Relaxed structures from a DFT study of interstitial H in amorphous In-Sn-Zn oxide (In:Sn:Zn = 4:1:1)

They can include metastable forms and reference structures, such as a clean host or a free molecule. Learned potentials proposed many of the starting structures, and made any amorphous part.

A periodic cell (HIn40O90Sn10Zn10, charge +1), relaxed in r2SCAN:
151
Lattice="12.444 0 0 0 12.444 0 0 0 12.444" pbc="T T T"
In 3.786 11.504 0.232
O 10.317 8.859 0.282
O 6.01 7.407 0.405
In 0.373 1.875 0.453
O 3.724 9.318 0.486
In 11.579 10.677 0.733
In 7.058 3.091 0.783
O 0.531 6.747 0.813
O 11.321 0.323 1.083
Zn 10.44 3.904 1.086
In 1.54 4.951 1.145
In 4.815 5.699 1.058
O 9.867 5.736 1.109
In 7.911 6.435 1.114
In 1.991 8.148 1.138
O 7.411 10.595 1.074
O 8.983 2.646 1.408
In 5.785 9.234 1.448
O 0.907 9.954 1.539
In 3.844 1.938 1.73
O 12.288 3.599 1.664
Zn 9.006 9.573 1.684
O 1.805 1.25 1.919
O 3.482 4.027 1.861
O 4.976 11.367 1.924
In 6.847 0.009 2.009
O 5.925 1.883 2.011
O 6.706 4.897 2.008
O 3.491 6.944 2.065
O 7.784 8.166 2.295
O 10.508 10.332 2.681
O 8.723 0.246 2.951
Zn 10.743 0.102 3.078
Zn 8.786 2.239 3.253
O 1.303 5.195 3.276
O 1.623 8.157 3.453
O 5.43 9.165 3.527
Sn 0.981 10.031 3.602
O 2.617 11.154 3.565
In 12.272 3.679 3.748
O 0.094 11.914 3.719
Sn 1.85 0.605 3.829
O 3.858 1.054 3.752
O 10.683 2.34 3.805
In 3.044 4.26 4.002
O 5.64 6.553 3.987
In 3.725 7.591 4.058
In 4.613 11.111 4.09
O 8.211 6.199 4.205
Sn 7.057 7.994 4.239
O 6.422 12.304 4.22
Sn 6.652 4.82 4.344
Zn 10.259 9.253 4.32
O 4.973 3.696 4.401
O 1.565 2.619 4.511
O 7.545 2.963 4.524
Zn 0.553 6.651 4.457
O 11.186 7.581 4.661
O 8.288 9.534 4.676
In 5.581 1.761 4.841
In 8.356 11.64 4.839
O 10.223 0.078 5.178
O 11.772 5.047 5.2
O 3.18 5.918 5.235
In 9.878 5.93 5.387
O 3.605 9.105 5.506
O 0.687 9.879 5.614
In 10.144 2.102 5.839
O 1.417 0.242 5.86
In 11.867 11.543 6.085
O 6.479 8.171 6.238
O 10.494 9.927 6.19
O 4.685 11.57 6.187
O 6.837 5.042 6.432
O 1.111 7.096 6.425
O 9.602 4.086 6.47
O 3.447 1.925 6.624
Sn 1.466 2.236 6.63
O 11.959 2.346 6.71
In 11.55 8.175 6.742
Zn 5.049 9.496 6.682
O 9.423 7.503 6.841
O 6.133 1.821 6.894
O 8.002 11.408 6.938
In 2.104 8.889 6.954
O 1.409 4.159 7.154
Zn 11.778 4.388 7.194
Sn 2.577 5.782 7.168
In 7.766 3.376 7.337
In 8.182 9.233 7.314
In 3.012 12.263 7.272
O 8.886 1.559 7.449
O 4.305 4.853 7.606
In 5.782 6.481 7.593
In 6.162 12.259 7.702
O 3.645 7.442 7.934
O 11.368 6.172 8.037
O 11.273 12.184 8.002
In 4.565 2.87 8.126
O 5.896 10.172 8.262
O 2.622 10.419 8.32
O 1.548 1.064 8.413
O 0.328 8.828 8.403
Sn 9.293 12.26 8.466
O 7.487 7.621 8.71
In 9.372 6.617 8.759
O 4.361 0.255 8.933
O 9.4 10.247 8.918
O 8.683 4.68 9.134
O 6.448 3.105 9.201
O 11.894 3.304 9.174
O 1.843 5.792 9.225
In 12.006 1.187 9.294
In 0.102 7.031 9.602
O 7.456 12.37 9.564
In 4.407 10.502 9.685
O 3.174 3.009 9.795
O 5.58 6.032 9.759
O 9.911 1.137 10.008
In 1.175 10.01 10.016
In 1.124 4.04 10.138
In 3.386 6.949 10.193
In 2.73 0.967 10.338
Zn 7.511 1.72 10.284
O 10.502 7.72 10.259
In 10.235 3.819 10.373
Sn 6.943 4.681 10.45
O 4.593 8.591 10.59
In 6.581 7.802 10.68
O 1.599 8.11 10.839
Sn 9.969 9.615 10.753
O 11.753 5.403 10.917
O 2.682 11.25 10.88
O 0.73 1.018 11.022
O 11.868 10.394 11.05
O 7.909 9.361 11.069
O 8.185 3.271 11.307
O 7.913 6.193 11.397
O 5.474 11.082 11.43
Zn 3.722 3.821 11.469
Sn 7.429 11.286 11.499
O 9.47 11.371 11.763
O 3.313 5.725 11.937
O 10.96 2.73 11.98
O 5.616 4.088 11.99
H 4.013 8.979 12.008
O 1.713 3.491 12.059
O 3.76 1.114 12.241
O 7.523 0.763 12.287
In 9.71 1.048 12.281
In 11.103 6.881 12.367

A periodic cell (HIn40O90Sn10Zn10, charge +1), relaxed in HSE06:
151
Lattice="12.444 0 0 0 12.444 0 0 0 12.444" pbc="T T T"
In 3.825 11.476 0.199
O 10.337 8.839 0.262
O 5.998 7.419 0.421
In 0.366 1.87 0.451
O 3.706 9.305 0.507
In 11.606 10.648 0.723
In 7.055 3.117 0.798
O 0.578 6.751 0.778
In 4.813 5.703 1.048
O 11.323 0.298 1.056
Zn 10.428 3.89 1.095
In 1.522 4.93 1.144
O 9.878 5.739 1.073
In 7.918 6.425 1.116
O 7.396 10.575 1.052
In 2.002 8.131 1.273
O 8.963 2.64 1.4
In 5.788 9.219 1.479
O 0.906 9.935 1.59
In 3.838 1.933 1.713
O 12.285 3.588 1.667
Zn 8.998 9.56 1.663
O 3.473 4.02 1.849
O 1.795 1.279 1.934
O 4.991 11.356 1.912
In 6.861 0 1.991
O 5.919 1.859 1.953
O 6.698 4.922 2.006
O 3.536 6.946 2.111
O 7.788 8.136 2.294
O 10.516 10.334 2.629
O 8.713 0.236 2.947
Zn 10.725 0.017 3.045
Zn 8.797 2.228 3.249
O 1.3 5.198 3.266
O 1.641 8.173 3.494
O 5.443 9.178 3.55
Sn 1.028 10.057 3.639
O 2.643 11.19 3.589
O 3.864 1.09 3.744
O 0.114 11.922 3.725
Sn 1.863 0.634 3.831
O 10.652 2.436 3.834
In 12.276 3.693 3.753
In 3.043 4.256 3.984
O 5.668 6.574 4.048
In 3.753 7.568 4.101
In 4.643 11.144 4.073
O 6.432 12.332 4.22
O 8.217 6.217 4.271
Sn 7.083 8.013 4.256
Zn 10.257 9.263 4.283
O 4.977 3.721 4.393
Sn 6.658 4.841 4.386
O 1.569 2.632 4.52
O 7.527 2.986 4.497
Zn 0.554 6.644 4.511
O 8.293 9.577 4.548
O 11.181 7.599 4.708
In 5.606 1.792 4.819
In 8.367 11.642 4.857
O 10.215 0.131 5.145
O 11.76 5.063 5.193
O 3.153 5.894 5.232
In 9.886 5.968 5.448
O 3.59 9.068 5.523
O 0.715 9.916 5.624
In 10.147 2.137 5.847
O 1.427 0.264 5.852
In 11.873 11.602 6.048
O 10.524 10.014 6.093
O 6.505 8.198 6.25
O 4.681 11.55 6.183
O 9.578 4.11 6.484
O 6.821 5.033 6.465
O 1.118 7.086 6.467
Sn 1.468 2.233 6.643
O 3.435 1.911 6.658
O 11.968 2.371 6.691
In 11.5 8.282 6.741
Zn 5.047 9.503 6.655
O 6.121 1.82 6.883
O 9.412 7.602 6.897
O 7.997 11.404 6.945
In 2.088 8.877 6.952
O 1.421 4.15 7.157
Zn 11.802 4.401 7.178
Sn 2.58 5.772 7.17
In 3.01 12.254 7.268
O 8.884 1.568 7.441
In 7.766 3.376 7.358
In 8.047 9.245 7.475
O 4.297 4.841 7.601
In 5.764 6.463 7.625
In 6.157 12.265 7.69
O 3.66 7.41 7.938
O 11.336 6.163 8.016
O 11.259 12.216 7.969
In 4.566 2.876 8.12
O 5.921 10.161 8.248
O 2.632 10.396 8.305
O 1.539 1.041 8.413
O 0.287 8.852 8.373
Sn 9.293 12.27 8.455
O 7.452 7.577 8.747
In 9.37 6.623 8.762
O 4.359 0.205 8.923
O 9.402 10.259 8.922
O 6.452 3.109 9.192
O 11.9 3.276 9.197
O 8.7 4.693 9.172
O 1.84 5.766 9.219
In 12.007 1.166 9.309
In 0.092 7.02 9.538
O 7.461 12.367 9.547
In 4.413 10.476 9.667
O 3.187 2.977 9.798
O 5.58 5.999 9.772
O 9.93 1.096 10.007
In 1.177 9.997 9.996
In 1.12 4.033 10.133
In 3.362 6.952 10.189
O 10.502 7.722 10.238
In 2.728 0.945 10.336
Zn 7.48 1.704 10.302
In 10.249 3.825 10.381
Sn 6.946 4.668 10.459
O 4.588 8.576 10.581
In 6.558 7.777 10.719
O 1.576 8.088 10.721
Sn 9.979 9.605 10.749
O 11.745 5.412 10.896
O 2.689 11.226 10.863
O 0.739 1.02 11.026
O 7.91 9.345 11.031
O 11.881 10.375 11.047
O 8.168 3.257 11.309
Zn 3.723 3.844 11.446
O 7.875 6.179 11.426
O 5.488 11.076 11.391
Sn 7.44 11.259 11.483
O 9.47 11.339 11.756
O 3.332 5.736 11.931
O 10.944 2.716 11.979
O 1.699 3.503 12.046
O 5.618 4.081 11.993
H 3.983 8.956 12.046
O 7.546 0.721 12.267
In 9.713 1.023 12.262
O 3.727 1.072 12.25
In 11.134 6.875 12.354

A periodic cell (HIn40O90Sn10Zn10, charge +1), relaxed in r2SCAN:
151
Lattice="12.444 0 0 0 12.444 0 0 0 12.444" pbc="T T T"
O 10.316 8.858 0.247
In 3.716 11.435 0.244
O 6.034 7.415 0.444
In 0.387 1.891 0.453
In 11.554 10.698 0.7
In 7.075 3.121 0.806
O 0.548 6.76 0.809
O 3.619 9.44 0.781
O 7.355 10.559 1.047
O 11.314 0.336 1.072
Zn 10.46 3.907 1.077
In 1.575 4.971 1.146
In 4.832 5.692 1.064
O 9.888 5.736 1.112
In 7.933 6.451 1.14
In 2.022 8.177 1.067
O 9 2.645 1.402
In 5.628 9.273 1.38
O 0.821 9.94 1.542
Zn 8.97 9.596 1.592
In 3.885 1.887 1.713
O 12.298 3.599 1.668
O 3.5 3.983 1.846
O 1.82 1.251 1.907
O 4.984 11.516 1.931
In 6.866 0.017 1.994
O 6.727 4.911 2.024
O 5.967 1.915 2.054
O 3.445 6.854 2.062
O 7.915 8.148 2.345
O 10.451 10.356 2.651
O 8.732 0.254 2.946
Zn 10.75 0.114 3.066
Zn 8.788 2.249 3.247
O 1.301 5.178 3.273
O 1.617 8.15 3.438
O 5.487 9.213 3.502
Sn 1.007 10.035 3.569
O 2.62 11.185 3.553
O 0.097 11.938 3.727
Sn 1.864 0.629 3.815
O 3.868 1.087 3.768
O 10.685 2.326 3.808
In 12.269 3.68 3.755
In 3.059 4.249 3.973
O 5.65 6.584 3.964
In 3.716 7.579 4.017
In 4.626 11.148 4.049
Zn 10.194 9.112 4.104
O 8.211 6.215 4.233
Sn 7.067 8.031 4.223
O 6.45 12.318 4.238
O 4.99 3.722 4.416
Sn 6.655 4.85 4.354
Zn 0.568 6.657 4.412
O 1.573 2.628 4.515
O 7.574 2.994 4.532
O 11.168 7.621 4.68
O 8.375 9.519 4.741
In 5.627 1.788 4.802
In 8.364 11.626 4.828
O 10.236 0.038 5.184
O 11.746 5.089 5.174
O 3.176 5.907 5.214
In 9.843 5.936 5.433
O 3.58 9.109 5.441
O 0.665 9.889 5.568
In 10.134 2.087 5.831
O 1.454 0.254 5.856
In 11.969 11.637 6.041
O 6.438 8.169 6.218
O 4.688 11.555 6.168
O 6.847 5.062 6.447
O 1.107 7.091 6.386
O 9.619 4.083 6.493
O 10.657 9.966 6.469
O 3.452 1.921 6.642
Sn 1.481 2.247 6.637
O 11.973 2.355 6.637
Zn 5 9.504 6.636
In 11.588 8.07 6.752
O 6.14 1.832 6.875
O 9.411 7.569 6.874
In 2.099 8.892 6.907
O 8.029 11.409 6.939
Sn 2.578 5.78 7.149
O 1.396 4.165 7.175
Zn 11.767 4.371 7.172
In 7.762 3.389 7.343
In 3.034 12.262 7.275
O 8.879 1.58 7.441
In 7.94 9.217 7.445
H 10.338 10.151 7.38
O 4.293 4.831 7.584
In 5.737 6.463 7.615
In 6.171 12.269 7.66
O 3.64 7.432 7.873
O 11.37 6.162 8.021
O 11.262 12.232 7.967
In 4.575 2.866 8.128
O 5.941 10.16 8.202
O 2.653 10.399 8.276
O 1.55 1.054 8.412
O 0.359 8.798 8.397
Sn 9.281 12.313 8.473
O 7.445 7.557 8.732
In 9.368 6.618 8.755
O 4.395 0.225 8.924
O 9.445 10.254 8.856
O 8.689 4.677 9.14
O 6.448 3.084 9.209
O 11.905 3.279 9.159
O 1.862 5.804 9.227
In 12.025 1.158 9.329
In 0.11 7.018 9.613
O 7.455 12.363 9.559
In 4.433 10.469 9.683
O 3.188 2.992 9.798
O 5.572 5.969 9.769
O 9.933 1.128 10.018
In 1.192 9.996 9.997
In 1.141 4.033 10.111
In 3.382 6.979 10.229
O 10.505 7.723 10.229
In 2.753 0.947 10.342
Zn 7.427 1.7 10.329
In 10.243 3.804 10.358
O 4.675 8.544 10.403
Sn 6.951 4.665 10.46
In 6.574 7.768 10.722
Sn 9.978 9.617 10.726
O 2.682 11.239 10.823
O 11.748 5.403 10.9
O 1.588 8.111 10.862
O 0.753 1.004 11.04
O 7.919 9.368 10.976
O 11.865 10.415 11.005
O 8.185 3.248 11.309
O 7.915 6.178 11.42
O 5.459 11.044 11.441
Zn 3.724 3.828 11.468
Sn 7.41 11.264 11.498
O 9.461 11.358 11.77
O 3.326 5.723 11.94
O 10.969 2.731 11.97
O 1.71 3.508 12.045
O 5.622 4.074 12.005
O 3.764 1.055 12.237
O 7.513 0.747 12.279
In 9.701 1.058 12.276
In 11.122 6.879 12.369

A periodic cell (HIn40O90Sn10Zn10, charge +1), relaxed in HSE06:
151
Lattice="12.444 0 0 0 12.444 0 0 0 12.444" pbc="T T T"
O 10.332 8.847 0.231
In 3.746 11.407 0.217
In 0.377 1.888 0.447
O 6.038 7.436 0.458
In 11.572 10.674 0.693
In 7.068 3.149 0.816
O 0.59 6.768 0.79
O 3.617 9.431 0.791
O 11.31 0.311 1.05
In 4.833 5.707 1.05
O 7.337 10.547 1.031
Zn 10.439 3.898 1.084
In 1.549 4.95 1.135
O 9.889 5.743 1.088
In 7.935 6.454 1.143
In 2.04 8.171 1.195
O 8.975 2.645 1.403
In 5.619 9.265 1.41
Zn 8.96 9.59 1.571
O 0.816 9.93 1.584
In 3.866 1.888 1.699
O 12.284 3.59 1.668
O 3.483 3.984 1.828
O 1.797 1.288 1.929
O 4.993 11.505 1.925
In 6.867 0.018 1.973
O 5.948 1.898 1.986
O 6.713 4.939 2.017
O 3.497 6.865 2.108
O 7.94 8.128 2.365
O 10.454 10.345 2.623
O 8.716 0.243 2.949
Zn 10.735 0.047 3.048
Zn 8.794 2.241 3.252
O 1.293 5.174 3.255
O 1.639 8.17 3.458
O 5.51 9.229 3.523
Sn 1.039 10.06 3.593
O 2.636 11.214 3.58
O 0.112 11.943 3.731
Sn 1.865 0.65 3.823
O 3.863 1.12 3.757
O 10.669 2.364 3.84
In 12.268 3.68 3.754
In 3.051 4.245 3.949
O 5.667 6.6 4.024
In 4.646 11.174 4.037
In 3.735 7.554 4.066
Zn 10.19 9.107 4.09
Sn 7.084 8.041 4.239
O 6.447 12.349 4.235
O 8.205 6.215 4.271
O 4.984 3.738 4.398
Sn 6.649 4.861 4.382
Zn 0.571 6.65 4.427
O 1.568 2.639 4.528
O 7.543 3.009 4.504
O 11.169 7.625 4.694
O 8.379 9.543 4.704
In 5.625 1.811 4.798
In 8.351 11.637 4.836
O 10.233 0.038 5.173
O 11.734 5.088 5.161
O 3.144 5.879 5.212
In 9.844 5.936 5.447
O 3.572 9.078 5.459
O 0.674 9.909 5.566
In 10.151 2.086 5.849
O 1.447 0.27 5.856
In 11.962 11.641 6.037
O 6.465 8.188 6.231
O 4.679 11.553 6.157
O 1.11 7.085 6.399
O 9.6 4.082 6.488
O 6.828 5.046 6.467
O 10.671 9.971 6.475
Sn 1.48 2.246 6.649
O 11.98 2.382 6.646
Zn 5.009 9.51 6.618
O 3.439 1.918 6.667
In 11.58 8.073 6.754
O 6.128 1.828 6.869
O 9.416 7.572 6.883
In 2.09 8.884 6.909
O 8.02 11.41 6.94
O 1.409 4.157 7.196
Zn 11.783 4.386 7.159
Sn 2.582 5.773 7.153
In 7.765 3.385 7.348
In 3.03 12.261 7.27
O 8.875 1.577 7.43
H 10.342 10.157 7.377
In 7.924 9.225 7.491
O 4.29 4.827 7.587
In 5.738 6.454 7.635
In 6.161 12.27 7.656
O 3.642 7.409 7.869
O 11.248 12.261 7.945
O 11.368 6.163 8.016
In 4.58 2.873 8.124
O 5.935 10.173 8.196
O 2.649 10.395 8.259
O 1.54 1.051 8.414
O 0.35 8.8 8.375
Sn 9.275 12.316 8.468
O 7.449 7.556 8.741
In 9.371 6.627 8.755
O 4.383 0.205 8.914
O 9.445 10.267 8.855
O 6.465 3.095 9.193
O 11.912 3.272 9.192
O 8.72 4.693 9.174
O 1.864 5.791 9.228
In 12.018 1.156 9.333
O 7.458 12.365 9.548
In 0.108 7.011 9.592
In 4.428 10.457 9.667
O 3.204 2.969 9.805
O 5.602 5.957 9.762
O 9.942 1.089 10.016
In 1.189 9.984 9.981
In 1.172 4.011 10.078
In 3.36 6.996 10.233
O 10.506 7.738 10.205
In 2.747 0.928 10.341
Zn 7.428 1.697 10.332
In 10.27 3.84 10.383
O 4.682 8.532 10.377
Sn 6.965 4.661 10.462
In 6.571 7.76 10.73
Sn 9.982 9.614 10.718
O 1.573 8.098 10.783
O 2.682 11.218 10.808
O 11.731 5.43 10.905
O 0.754 1.017 11.036
O 7.921 9.361 10.958
O 11.871 10.397 11.004
O 8.175 3.246 11.314
O 7.886 6.176 11.441
O 5.466 11.051 11.405
Zn 3.73 3.854 11.455
Sn 7.414 11.247 11.486
O 9.457 11.331 11.764
O 3.35 5.742 11.934
O 10.947 2.718 11.972
O 1.693 3.526 12.025
O 5.63 4.08 11.998
O 7.538 0.713 12.267
O 3.717 1.016 12.252
In 9.703 1.036 12.26
In 11.146 6.885 12.38

A periodic cell (HIn40O90Sn10Zn10, charge +1), relaxed in r2SCAN:
151
Lattice="12.444 0 0 0 12.444 0 0 0 12.444" pbc="T T T"
O 10.297 8.844 0.261
In 3.713 11.412 0.253
In 0.38 1.883 0.432
O 6.011 7.393 0.441
In 11.552 10.674 0.715
In 7.079 3.128 0.81
O 0.566 6.775 0.795
O 3.63 9.415 0.79
O 11.318 0.327 1.06
Zn 10.456 3.903 1.069
In 1.57 4.971 1.129
In 4.825 5.679 1.071
O 9.892 5.735 1.112
In 7.932 6.439 1.141
O 7.355 10.55 1.051
In 2.032 8.175 1.166
O 9 2.642 1.395
In 5.645 9.248 1.408
O 12.3 3.6 1.645
Zn 8.962 9.576 1.644
O 0.826 9.944 1.579
In 3.884 1.892 1.692
O 3.494 3.983 1.843
O 1.815 1.254 1.889
O 4.986 11.504 1.933
In 6.859 0.021 1.973
O 5.963 1.917 2.038
O 6.729 4.912 2.042
O 3.467 6.842 2.108
O 7.84 8.141 2.325
O 10.462 10.365 2.642
O 8.725 0.262 2.922
Zn 10.739 0.103 3.052
Zn 8.788 2.253 3.241
O 1.294 5.192 3.259
O 1.627 8.159 3.47
O 5.467 9.206 3.528
O 2.624 11.194 3.549
Sn 1.012 10.046 3.606
In 12.269 3.695 3.729
O 0.094 11.957 3.743
Sn 1.872 0.642 3.795
O 3.868 1.103 3.75
O 10.684 2.351 3.803
In 3.06 4.265 3.96
O 5.663 6.588 4.023
In 4.63 11.155 4.046
In 3.737 7.584 4.054
Sn 7.077 8.041 4.248
Zn 10.249 9.184 4.175
O 6.437 12.347 4.227
O 8.228 6.23 4.268
O 4.995 3.739 4.414
Sn 6.672 4.855 4.376
O 1.568 2.638 4.504
O 7.584 2.998 4.541
Zn 0.576 6.647 4.45
O 8.355 9.56 4.633
O 11.181 7.603 4.7
In 5.612 1.804 4.809
In 8.34 11.653 4.801
O 10.209 0.077 5.179
O 11.757 5.056 5.196
O 3.142 5.909 5.219
In 9.874 5.959 5.455
O 3.575 9.114 5.466
O 0.695 9.928 5.608
O 1.499 0.262 5.834
In 10.131 2.114 5.825
In 11.996 11.722 6.017
O 10.676 9.997 6.084
O 4.714 11.552 6.172
O 6.455 8.184 6.252
O 1.091 7.095 6.419
O 9.633 4.095 6.519
O 6.852 5.049 6.472
O 3.473 1.924 6.624
Sn 1.498 2.246 6.617
Zn 5.011 9.513 6.632
H 9.898 10.254 6.59
O 11.978 2.243 6.679
In 11.564 8.132 6.767
O 6.155 1.825 6.876
O 9.415 7.66 6.915
In 2.098 8.887 6.927
O 8.065 11.368 6.929
O 1.374 4.153 7.163
Zn 11.757 4.349 7.19
Sn 2.559 5.771 7.158
In 3.052 12.258 7.27
In 7.773 3.373 7.361
O 8.898 1.562 7.451
O 4.278 4.815 7.567
In 5.716 6.441 7.629
In 7.867 9.209 7.602
In 6.194 12.272 7.668
O 3.632 7.416 7.882
O 11.347 6.166 8.007
O 11.285 12.145 7.967
In 4.576 2.858 8.131
O 5.936 10.168 8.223
O 2.652 10.4 8.286
O 1.572 1.048 8.391
O 0.31 8.83 8.382
Sn 9.306 12.276 8.478
In 9.365 6.613 8.758
O 7.415 7.492 8.77
O 4.402 0.222 8.923
O 9.419 10.226 8.872
O 11.885 3.295 9.137
O 8.68 4.671 9.144
O 6.44 3.068 9.215
O 1.847 5.782 9.224
In 12.03 1.168 9.255
O 7.463 12.353 9.549
In 0.097 7.015 9.59
In 4.415 10.466 9.694
O 3.186 2.987 9.794
O 5.537 5.937 9.786
O 9.966 1.096 10.004
In 1.168 10.011 9.989
In 1.121 4.02 10.12
In 3.355 6.979 10.236
O 10.497 7.706 10.243
In 2.752 0.944 10.341
Zn 7.406 1.68 10.336
In 10.233 3.802 10.36
O 4.663 8.536 10.392
Sn 6.94 4.651 10.461
Sn 9.966 9.6 10.736
In 6.543 7.738 10.754
O 1.566 8.108 10.791
O 2.665 11.236 10.834
O 11.748 5.395 10.9
O 0.743 1.043 10.994
O 7.896 9.342 10.972
O 11.855 10.393 11.028
O 8.178 3.232 11.303
Zn 3.722 3.844 11.449
O 7.903 6.155 11.431
O 5.451 11.043 11.439
Sn 7.403 11.241 11.5
O 9.447 11.344 11.762
O 10.96 2.725 11.962
O 1.716 3.5 12.041
O 5.614 4.068 12.015
O 3.309 5.726 11.954
O 3.761 1.032 12.235
O 7.512 0.733 12.266
In 9.706 1.038 12.256
In 11.129 6.879 12.371

A periodic cell (HIn40O90Sn10Zn10, charge +1), relaxed in HSE06:
151
Lattice="12.444 0 0 0 12.444 0 0 0 12.444" pbc="T T T"
O 10.316 8.837 0.244
In 3.744 11.39 0.226
In 0.372 1.883 0.433
O 6.015 7.416 0.451
In 11.569 10.653 0.708
In 7.07 3.155 0.818
O 0.6 6.781 0.778
O 3.627 9.413 0.803
O 11.313 0.303 1.04
O 7.339 10.538 1.036
Zn 10.436 3.893 1.08
In 1.546 4.954 1.123
In 4.824 5.696 1.056
O 9.89 5.74 1.089
In 7.931 6.442 1.144
In 2.047 8.169 1.246
O 8.973 2.644 1.397
In 5.636 9.243 1.433
Zn 8.956 9.57 1.624
O 0.822 9.932 1.61
In 3.866 1.893 1.684
O 12.286 3.591 1.651
O 3.479 3.985 1.826
O 1.794 1.291 1.915
O 4.996 11.498 1.927
In 6.861 0.021 1.954
O 5.946 1.899 1.973
O 6.712 4.937 2.031
O 3.506 6.856 2.136
O 7.865 8.122 2.345
O 10.465 10.35 2.624
O 8.709 0.251 2.926
Zn 10.726 0.036 3.035
Zn 8.793 2.246 3.245
O 1.288 5.185 3.245
O 1.643 8.175 3.487
O 5.487 9.221 3.544
Sn 1.046 10.067 3.62
O 2.64 11.223 3.576
O 3.864 1.133 3.744
In 12.27 3.69 3.736
O 0.11 11.957 3.744
Sn 1.874 0.662 3.807
O 10.662 2.395 3.835
In 3.053 4.26 3.94
In 4.649 11.177 4.035
O 5.674 6.601 4.068
In 3.747 7.56 4.087
Zn 10.243 9.184 4.18
O 6.435 12.371 4.227
O 8.216 6.228 4.302
Sn 7.088 8.049 4.26
O 4.986 3.751 4.401
Sn 6.661 4.865 4.402
O 1.567 2.648 4.52
O 7.55 3.011 4.512
Zn 0.576 6.642 4.459
O 8.353 9.577 4.619
O 11.178 7.603 4.716
In 5.615 1.824 4.803
In 8.329 11.661 4.808
O 10.209 0.077 5.164
O 11.748 5.062 5.182
O 3.116 5.884 5.216
In 9.873 5.955 5.458
O 3.569 9.08 5.48
O 0.706 9.944 5.6
O 1.485 0.281 5.838
In 10.143 2.11 5.841
In 11.99 11.716 6.007
O 10.685 9.993 6.091
O 4.7 11.549 6.162
O 6.476 8.198 6.26
O 1.099 7.09 6.432
O 9.608 4.096 6.507
O 6.83 5.033 6.488
Sn 1.493 2.248 6.634
Zn 5.019 9.516 6.613
H 9.915 10.245 6.603
O 3.455 1.92 6.657
O 11.983 2.309 6.667
In 11.558 8.123 6.77
O 6.141 1.821 6.871
O 9.422 7.656 6.924
In 2.088 8.882 6.923
O 8.056 11.375 6.928
O 1.393 4.149 7.192
Zn 11.773 4.362 7.174
Sn 2.567 5.767 7.16
In 3.044 12.258 7.268
O 8.893 1.566 7.444
In 7.775 3.373 7.365
O 4.276 4.815 7.575
In 5.719 6.434 7.647
In 7.86 9.216 7.625
In 6.181 12.273 7.663
O 3.637 7.396 7.88
O 11.268 12.192 7.935
O 11.347 6.161 8.009
In 4.58 2.868 8.128
O 5.933 10.179 8.213
O 2.646 10.394 8.27
O 1.554 1.044 8.397
O 0.3 8.83 8.365
Sn 9.299 12.282 8.469
In 9.369 6.621 8.759
O 7.423 7.497 8.773
O 4.388 0.2 8.915
O 9.417 10.242 8.872
O 6.455 3.082 9.198
O 11.897 3.277 9.175
O 8.711 4.686 9.177
O 1.85 5.776 9.227
In 12.024 1.156 9.283
O 7.464 12.357 9.536
In 0.095 7.008 9.575
In 4.414 10.455 9.678
O 3.2 2.965 9.802
O 5.569 5.929 9.778
O 9.975 1.052 10.005
In 1.169 9.998 9.976
In 1.151 4.004 10.087
In 3.343 6.993 10.233
O 10.499 7.72 10.222
In 2.747 0.925 10.343
Zn 7.407 1.678 10.339
In 10.262 3.837 10.383
O 4.672 8.526 10.37
Sn 6.955 4.648 10.465
O 1.558 8.099 10.732
Sn 9.973 9.6 10.727
In 6.545 7.734 10.758
O 2.67 11.215 10.818
O 11.734 5.419 10.904
O 0.748 1.039 11.006
O 7.902 9.337 10.955
O 11.863 10.38 11.022
O 8.167 3.229 11.307
Zn 3.727 3.865 11.44
O 5.46 11.05 11.405
O 7.877 6.154 11.45
Sn 7.41 11.225 11.489
O 9.446 11.317 11.758
O 3.333 5.743 11.943
O 10.939 2.71 11.966
O 1.694 3.52 12.024
O 5.622 4.075 12.006
In 9.707 1.017 12.242
O 7.537 0.7 12.255
O 3.715 0.999 12.251
In 11.148 6.883 12.381
